Simulation summary

Crystal; Space group; Case; Method; Remark; Result
orthorhombic Cu2Te (copper(I) telluride); Cmcm; (010) biaxial strain, ε = -2%; r2SCAN+D4+SOC; -; cell volume per atom 19.1 Å³ per atom
tetragonal Zr2PtNi3Si4; P-4m2; -; PET-OMat-S (machine-learned potential); -; formation energy from the elements -0.84 eV/atom
rhombohedral BiAlO3; R3c; +0.5% biaxial strain in the (11-20) plane; PBEsol+D3; -; computed band-gap energy 2.91 eV
CuZnHgBSe4; I-4; -; WC; doubtful: it includes the strain energy of another functional's geometry; formation energy from the elements -0.28 eV/atom
WReSeS3; -; nanosheet; r²SCAN; -; DOS within ~0.2 eV of EF 0.493 states/eV per atom
tetragonal UCoP2; I4/mmm; -; r²SCAN; -; magnetic moment 0.55 μ_B/atom
orthorhombic W4Ru2CoCu; Amm2; under uniaxial strain of -1% in the [001] direction; GGA-PBEsol; doubtful; elastic strain energy 1.328 meV atom⁻¹
cubic Zn2Gd; Fd-3m; -; PET-OMat-S (machine-learned potential); -; cell volume per atom 19.6 Å³ per atom